RuNbO4 (I-4m2) by GGA-PBE → volume 12.7 Å³/atom
orthorhombic CBTSe (No. 40), biaxially strained by -1% in the (001) plane by GGA-PBE → mean electron effective mass 0.12 m_e